formula  symmetry  case  functional  remark  result  measured
ZrHf2C3 (10-10) surface  P-3m1  d_slab = 11.4 Å  optB88-vdW  doubtful: it includes the strain energy of another functional's geometry  surface energy 4.09 J/m2  -
GaSc2N3 (001) surface  I4/mmm  d_slab = 6.6 Å  BLYP  doubtful: it includes the strain energy of another functional's geometry  surface energy 0.65 J/m2  -
Ga2In4TeSe5  -  atomically thin sheet  PBE+D4  -  calculated band gap 1.18 eV  -
GaIn3AsN3  Pm  -  PET-MAD-S 1.6 (machine-learned potential)  -  volume 17.0 Å³/atom  -
ordered Sn0.25Si0.75 (010) surface  Fmm2  9.6-Å-thick slab passivated with hydrogen  DFT-r2SCAN  -  electron affinity 3.69 eV  -
SnHgCO (11-20) surface  R3m  d_slab = 14.5 Å  r2SCANh  -  calculated band gap 0.82 eV  -
ThRu2B2  Fddd  (001) surface, 10.0 Å film  DFT-PBEsol  -  surface energy 2.44 J/m2  -
Ta  -  (110) film, about 14 Å thick, with W for the outermost Ta  DFT-PBE  -  work function 4.71 eV  -
Ga2AlP2As  Imm2  (010) surface, 3.9 Å film  DFT-PBE  -  calculated smallest direct gap 1.903 eV  -
diamond (C)  -  (110) surface, 7.5-Å-thick slab passivated with hydrogen  DFT-r2SCAN  -  calculated band gap 2.58 eV  bulk C (diamond, Fd-3m): band gap = 5.4 eV (0 K)
AgP2SbSe6  C2  atomically thin sheet, 2 layers thick  r2SCAN+rVV10  -  hole mass (harmonic mean over directions) 1.010 m_e  -
AlIn2ScN4  P-42m  Cd substituting for In (Cd_In), doped with 12.5% cadmium  DFT-HSE06  -  calculated widest gap near the Fermi level 1.519 eV; calculated gap between filled and empty levels 0.454 eV; net spin moment of the cell 1 μB; largest spin moment on one atom 0.159 μB  -
pyrite-type SiAs2  Pa-3  Te substituting for As, 1 in 16  rev-vdW-DF2  -  density of states within about 0.4 eV of the Fermi level 0.228 states/eV per atom  -
NiPtSi2  P4mm  -  vdW-DF2  -  density of states within about 0.2 eV of the Fermi level 0.253 states/eV per atom  -
Pt2Li  Fd-3m  Cd substituting for Li (Cd_Li), on 1 of 8 sublattice sites  MACE-MPA-0 (machine-learned potential)  -  substitution energy 0.69 eV  -
delta-WN (11-20) surface  -  d_slab = 4.3 Å  DFT-PBE  -  density of states within about 0.2 eV of the Fermi level 0.630 states/eV per atom  -
SnTiS4  -  atomically thin sheet  LAK  -  electron affinity 6.27 eV  -
PtHfS4  P2/m  atomically thin sheet, 1 layer thick  rev-vdW-DF2  -  lattice constant a 3.587 Å; lattice constant b 5.899 Å  -
Al3CuPt (11-20) surface  P3m1  d_slab = 4.2 Å  DFT-PBE  -  density of states within about 0.2 eV of the Fermi level 0.450 states/eV per atom  -
Sn2AuPt (11-20) surface  P-3m1  d_slab = 8.6 Å  DFT-PBE  -  work function 4.48 eV  -
Re3WB8  Cm  neutral missing Re atom (V_Re) (site 1 of 2), 24-site supercell  optB88-vdW  -  density of states within about 0.4 eV of the Fermi level 0.300 states/eV per atom  -
GaAl3Ta2Sc2Si4  C2  -  DFT-PBE  -  density 5.956 g/cm³; mean distance to the nearest neighbour 2.678 Å; lattice constant a 9.113 Å; lattice constant b 8.619 Å; lattice constant c 5.076 Å; β of the conventional cell 91.30 °  -
ordered Al0.5Ga0.5P  P-4m2  Fe substituting for Al (Fe_Al), doped with 25% iron  DFT-PBE  -  net spin moment of the cell 1.096 μB; largest spin moment on one atom 0.933 μB  -
TiZrSr2O6 (100) surface  I4/m  d_slab = 11.1 Å  HSE06+D3(BJ)  -  calculated band gap 4.68 eV  -
CuSnO2  P4mm  atomically thin sheet, 4 layers thick  DFT-r2SCAN  doubtful  density of states within about 0.2 eV of the Fermi level 0.261 states/eV per atom  -
CrMoW2N4  P-3m1  neutral missing W atom (V_W), 32-site supercell  r2SCAN+rVV10  -  density of states within about 0.4 eV of the Fermi level 0.295 states/eV per atom; spin polarisation near the Fermi level -2.78 %; largest spin moment on one atom 2.791 μB  -
Pb2GeSi3C3Sn3  Cm  -  DFT-r2SCAN  -  calculated band gap 0.00 eV  -
SrCdZnAs2  P3m1  -  DFT-HSE06  -  calculated widest gap near the Fermi level 1.003 eV; calculated gap between filled and empty levels 1.003 eV  -
TiHfSr2O6  I4/m  neutral missing Sr atom (V_Sr), 40-site supercell  DFT-PBEsol  doubtful  net spin moment of the cell 0.431 μB; largest spin moment on one atom 0.030 μB  -
K2H4PN  Pm  -  DFT-PBE  doubtful: the cell and its end members may not have kept one structure  energy of mixing from KH2N and KH2P in the P21/m structure 8.656 meV/atom  -
ordered InTe0.5Se0.5  R3m  atomically thin sheet, 2 layers thick  r2SCAN+D3(BJ)  -  calculated band gap 1.18 eV  -
SnHfZr2Te8  P2/m  atomically thin sheet, 2 layers thick  PBE+D3(BJ)  -  density of states within about 0.2 eV of the Fermi level 0.329 states/eV per atom  -